Simulation summary

We ran B3LYP-D4/C-PCM on the intermediate in the aqueous cleavage of the Si-Si bond of SiF2-Si on an edge of a ten-atom cage cut from silicon and capped with H, as on a (100) face (a cluster model of silicon) by water (helped by H3PO4) (3 further explicit waters, etchant at 1 mol/L, associative path; at this point: adduct) and found that its interatomic distance r(Si-Si) for the bond to the departing group is 2.355 Å, its silicon–oxygen distance in the new bond is 1.707 Å and its angle between the newly bound group and the leaving group at the reaction center is 123 °.
When the fourth intermediate in the aqueous cleavage of the Si-Si bond of SiF2-Si on an edge of a ten-atom cage cut from silicon and capped with H, as on a (100) face (a cluster model of silicon) by NH2O⁻ (3 further explicit waters, etchant at 1 mol/L, associative path; at this point: with the bond broken and a new group on the center) is calculated with B3LYP-D4/C-PCM, the interatomic distance r(Si-Si) for the bond to the departing group is 4.280 Å.
We ran B3LYP-D4/C-PCM on the first intermediate in the aqueous cleavage of the Si-Si bond of SiF3-SiF3 (a cluster model of silicon) by water (3 further explicit waters, in pure water, associative path; at this point: adduct) and found that its interatomic distance r(Si-Si) for the bond to the departing group is 2.364 Å.
We ran B3LYP-D4/C-PCM on the first transition state in the aqueous oxidation of the Si-Si bond of SiF3-SiF3 (a cluster model of silicon) by peracetic acid (3 further explicit waters, etchant at 1 mol/L, multistep oxidation; at this point: Si-O forms) and found that its interatomic distance r(Si-Si) for the bond to the departing group is 2.302 Å and its imaginary frequency magnitude is 124 1/cm.
We ran B3LYP-D4/C-PCM on the intermediate in the aqueous oxidation of the Si-Si bond of SiH2-SiH2 in the ring SiH2(SiH2)5 (a cluster model of amorphous silicon) by H2O2 (3 further explicit waters, etchant at 1 mol/L, multistep oxidation; at this point: adduct) and found that its interatomic distance r(Si-Si) for the bond to the departing group is 2.363 Å, its silicon–oxygen distance in the new bond is 1.983 Å and its angle between the newly bound group and the leaving group at the reaction center is 85 °.
When the intermediate of HO2⁻-mediated oxidation of the Si–Si bond of Si(SiH3)(OH)2–SiH3, a cluster model of silicon, in water (2 further explicit waters, etchant at 1 mol/L, multistep oxidation; at this point: adduct) is calculated with B3LYP-D4/C-PCM, the interatomic distance r(Si-Si) for the bond to the departing group is 2.364 Å.
When the second transition state in the aqueous cleavage of the Si-Si bond of Si(OH)3-SiH2F (a cluster model of silicon) by F⁻ (3 further explicit waters, etchant at 1 mol/L, associative path; at this point: Si-Si breaks and H transfer) is calculated with B3LYP-D4/C-PCM, the interatomic distance r(Si-Si) for the bond to the departing group is 3.297 Å and the imaginary frequency magnitude is 77 1/cm.
When the transition state in the aqueous oxidation of the Si-Si bond of SiH(OSiH3)(SiH3)-SiH3 (a cluster model of silicon's native oxide) by ClO⁻ (3 further explicit waters, etchant at 1 mol/L, one-step oxidation; at this point: 2 Si-O bonds form, Si-Si breaks and O-Cl breaks) is calculated with B3LYP-D4/C-PCM, the interatomic distance r(Si-Si) for the bond to the departing group is 2.358 Å, the imaginary frequency magnitude is 102 1/cm, the forming Si–O bond distance is 2.322 Å and the ∠(incoming group···central atom–leaving group) is 77 °.
When the second intermediate in the aqueous oxidation of the Si-Si bond of Si(OH)2-Si on an edge of a ten-atom cage cut from silicon and capped with H, as on a (100) face (a cluster model of silicon) by H2O2 with HCl (3 further explicit waters, etchant at 1 mol/L, its parts already together, multistep oxidation; at this point: adduct) is calculated with B3LYP-D4/C-PCM, the interatomic distance r(Si-Si) for the bond to the departing group is 2.358 Å.